DFT results

We ran HSE06 on Ba$_3$Ga$_3$Ge$_2$TaO$_{14}$ (P321, trigonal) and found that its computed band gap is 5.27 eV. When SbAsO$_5$ (C2, monoclinic) is calculated with r2SCAN+rVV10, the computed band gap is 1.37 eV. When Na4Sb2O5 (P-1) is calculated with HSE06, the computed band gap is 3.27 eV. When Bi$_5$AgSe$_8$ (F$\bar{4}$3m, cubic) is calculated with r2SCAN+rVV10, the computed band gap is 1.34 eV. When Lu$_8$Si$_4$O$_{21}$ (P1, triclinic) is calculated with DD-r2SCANH with spin-orbit coupling, the computed band gap is 7.69 eV. We ran HSE06 on Zr$_2$N$_2$Po (P2$_1$/m, monoclinic) and found that its computed band gap is 1.08 eV. When Pt$_2$CoFe (I4/mmm, tetragonal) is calculated with r²SCAN, the computed band gap is 0.00 eV. We ran HSE06 on CrTmO$_4$Cl (C2/m, monoclinic) (remark: 4f levels left out) and found that its computed band gap is 2.35 eV. We ran HSE06 on GaMoTe2S (R3m) and found that its computed band gap is 1.38 eV. When ZnBaH$_4$ (Pnma, orthorhombic) is calculated with G0W0 with spin-orbit coupling, the computed band gap is 4.94 eV. When MgLi$_4$Ge$_2$Se$_7$ (Cc, monoclinic) is calculated with HSE06, the computed band gap is 2.91 eV. We ran HSE06 on zinc molybdate (ZnMoO$_4$) (C2/m, monoclinic) and found that its computed band gap is 4.93 eV. Experimentally, ZnMoO4 (wolframite, P2/c) has a band gap of 3.22 eV. We ran r²SCAN on cotunnite HfO2 (Pnma) and found that its computed band gap is 3.97 eV. Experimentally, HfO2 (phase not stated) has a band gap of 5.8 eV (approximate). We ran DD-r2SCANH with spin-orbit coupling on CuLuSe$_2$ (P2/m, monoclinic) and found that its computed band gap is 1.70 eV. When BaNbF6 (C2/m) is calculated with HSE06, the computed band gap is 2.27 eV. We ran HSE06 on Sm$_4$Sr$_5$K$_3$AsS$_{11}$ (Pmma, orthorhombic) (remark: 4f levels left out) and found that its computed band gap is 1.85 eV. When NiZnSi$_2$O$_6$ (C2/c, monoclinic) is calculated with r2SCAN+U, the computed band gap is 4.16 eV. We ran r²SCAN on Hf$_2$BO (R$\bar{3}$m, rhombohedral) and found that its computed band gap is 0.00 eV. We ran HSE06 on aluminium sulfide (Al$_2$S$_3$) (R$\bar{3}$c, rhombohedral) and found that its computed band gap is 3.40 eV. Measurements on Al2S3 (P61) find a band gap of 4.1 eV. We ran HSE06 on AmF$_2$ (Pnma, orthorhombic) and found that its computed band gap is 1.67 eV. When AgCuSb2S4 (Pmc21) is calculated with r2SCAN+D4, the computed band gap is 0.99 eV. We ran r2SCAN+rVV10 on NaLiSc2Te4 (R-3m) and found that its computed band gap is 0.86 eV. We ran r2SCANh on ReNb$_7$Ta$_7$RhO$_{40}$ (P1, triclinic) and found that its computed band gap is 2.28 eV. When CdK$_2$GeO$_4$ (Pc, monoclinic) is calculated with HSE06, the computed band gap is 3.98 eV.